First-principles data

crystal & symmetry & case & functional & remark & result \\
\hline
one V atom on free-standing monolayer 1H-MoS2 with O in place of one S of the upper face & - & - & rev-vdW-DF2 on r2SCAN+rVV10 geometries & the same calculation in r2SCAN+rVV10 missed its lab check & E_ads at the most favorable site, referenced to the isolated atom, positive for binding 2.91 eV; ETS (through-sheet penetration, free atom = 0) -0.75 eV; energy change from an adatom on the pristine sheet to the most stable site -0.26 eV; transition-state energy of through-layer migration, adatom on the pristine layer as reference 1.91 eV \\
NiAl & Pm-3m & Ti-Ti pair (Ti on Al's site), CsCl type structure, 108-site supercell, 4.99 Å apart, on lattice sites 4.96 Å apart, sharing 1 host neighbour & RPBE on rescaled r2SCAN geometries & not checked against measurements & binding energy Eb (positive values indicate an attractive interaction) -0.070 eV \\
Cu & Fm-3m, no. 225 & pair of oxygen interstitials, 108-site supercell & DFT (r2SCAN) & not checked against measurements & Eb of the most stable configuration found (Eb > 0 for attraction) 0.344 eV \\
Al & Fm-3m & Ti-Ti pair (Ti on Al's site), 108-site supercell, 2.86 Å apart, on lattice sites 2.82 Å apart, sharing 4 host neighbours & DFT (r2SCAN) & this method missed its lab check on indium's pairs in Cu and Ag & binding energy Eb (positive values indicate an attractive interaction) -0.167 eV \\
single W atom on free-standing graphene with a divacancy co-doped by N and O alternating over its 4 rim sites & - & - & r2SCAN+rVV10 & this method missed its lab check; a lower state that displaces an atom of the sheet isn't counted & E_ads at the most favorable site, referenced to the isolated atom, positive for binding 5.66 eV; most favorable site energy measured from bulk tungsten 2.70 eV; energy change from an adatom on the pristine sheet to the most stable site -5.07 eV \\
one W atom on free-standing monolayer 1T-TiS2 with two S vacancies, one in each face and as close as they can be & - & - & HSE06+rVV10 on r2SCAN+rVV10 geometries & the same calculation in r2SCAN+rVV10 missed its lab check; the empty opening is metastable; a lower state that displaces an atom of the sheet isn't counted & E_ads at the most favorable site, referenced to the isolated atom, positive for binding 5.54 eV; energy change from an adatom on the pristine sheet to the most stable site -0.27 eV \\
single Au atom on a pristine graphene monolayer without a substrate & - & - & rev-vdW-DF2 on r2SCAN+rVV10 geometries & the same calculation in r2SCAN+rVV10 missed its lab check & E_ads at the most favorable site, referenced to the isolated atom, positive for binding 0.37 eV; ETS (through-sheet penetration, free atom = 0) 9.69 eV \\
lone antimony adatom on suspended monolayer 1H-WSe2 with one oxygen dopant replacing an Se atom of the upper face & - & - & RPBE on r2SCAN+rVV10 geometries & the same calculation in r2SCAN+rVV10 missed its lab check & E_ads at the most favorable site, referenced to the isolated atom, positive for binding -0.12 eV; ETS (through-sheet penetration, free atom = 0) 5.62 eV; energy change from an adatom on the pristine sheet to the most stable site 0.04 eV; transition-state energy of through-layer migration, adatom on the pristine layer as reference 5.54 eV \\
Cs single atom on defective free-standing 1H-MoS2 monolayer with a seven-atom vacancy (1 Mo + its 6 S neighbours) & - & - & rev-vdW-DF2 on r2SCAN+rVV10 geometries & the same calculation in r2SCAN+rVV10 missed its lab check; the empty opening is metastable & E_ads at the most favorable site, referenced to the isolated atom, positive for binding 3.51 eV; ETS (through-sheet penetration, free atom = 0) -2.10 eV; energy change from an adatom on the pristine sheet to the most stable site -1.67 eV; transition-state energy of through-layer migration, adatom on the pristine layer as reference -0.25 eV \\
Sn single atom + 2 V_Se (adjacent, both top layer) in free-standing 1H-WSe2 monolayer & - & - & RPBE on r2SCAN+rVV10 geometries & the same calculation in r2SCAN+rVV10 missed its lab check & E_ads at the most favorable site, referenced to the isolated atom, positive for binding 2.36 eV; ETS (through-sheet penetration, free atom = 0) 2.44 eV; energy change from an adatom on the pristine sheet to the most stable site -1.90 eV; transition-state energy of through-layer migration, adatom on the pristine layer as reference 2.90 eV \\
K single atom + V_S(top) + V_S(bottom), nearest pair, in free-standing 1T-ZrS2 monolayer & - & - & r2SCAN+rVV10 & this method missed its lab check; includes a lasting relaxation of the sheet; the empty opening is metastable & E_ads at the most favorable site, referenced to the isolated atom, positive for binding 2.89 eV; ETS (through-sheet penetration, free atom = 0) -0.42 eV; most favorable site energy measured from bulk potassium -1.97 eV; transition-state energy for passing through the sheet, relative to bulk K 0.50 eV; energy change from an adatom on the pristine sheet to the most stable site 0.12 eV; transition-state energy of through-layer migration, adatom on the pristine layer as reference 2.59 eV \\
one Ag atom on free-standing monolayer 1T-TiS2 with two S vacancies, one in each face and as close as they can be & - & - & HSE06+rVV10 on r2SCAN+rVV10 geometries & the same calculation in r2SCAN+rVV10 missed its lab check; the empty opening is metastable & E_ads at the most favorable site, referenced to the isolated atom, positive for binding 2.31 eV; ETS (through-sheet penetration, free atom = 0) -1.10 eV; energy change from an adatom on the pristine sheet to the most stable site -0.43 eV; transition-state energy of through-layer migration, adatom on the pristine layer as reference 0.77 eV \\